Calculations on Cd2TaN3 (space group C2/m) with HSE06 yield a shortest N–X distance (X in the first shell) of 2.070 Å and a longest center-to-vertex distance in the N coordination polyhedron of 2.471 Å.

Calculations on Ta₂Co₂Al (space group #127) with r²SCAN yield a volume of 14.2 A^3/atom.

Calculations on Ru₆HfGe₄ (space group #187) with PET-OMat-S (machine-learned potential) yield a G_VRH of 67.65 GPa, an isotropic Young's modulus in the Voigt–Reuss–Hill (VRH) scheme of 182.8 GPa, an elastic stiffness c11 of 285.2 GPa, an elastic stiffness c12 of 167.2 GPa, an elastic stiffness c13 of 169.1 GPa and an elastic stiffness c33 of 264.5 GPa.

Calculations on SbB4N5 (space group I-4) with GGA-PBEsol (remark: doubtful: the gap is so narrow that the bands may be inverted) yield a reciprocal of the direction-averaged inverse hole effective mass of 1.270 m₀.